Calculated properties

[r2SCAN + defect scattering theory] cubic RuAl in Pm-3m, No. 221, substitutional palladium impurity at the aluminum site (remark: not checked against measurements): specific residual resistivity (dilute limit) = 7.28 μΩ cm per at.%
[r2SCAN+rVV10] OH-terminated amorphous Al₂O₃ (7.2 OH nm⁻²), butylphosphonic acid adsorbed, 1.11 nm² cell (remark: not checked against measurements; one patch of a glass that a learned potential made; the slab has a lower form): molecular adsorption energy (negative if bound) = -2.61 eV
[r2SCAN] WO3 in P21/c, interstitial Li: lithium Bader net charge at a total defect charge of +1 = 0.93 e
[PBE0-D3(BJ)//ωB97X-D3(BJ)] gas-phase dissociative ionization e⁻ + MoF5(NHMe) → MoF4(NHMe)⁺ + F + 2 e⁻ (remark: not checked against measurements): thermodynamic threshold (T = 0 K) = 12.25 eV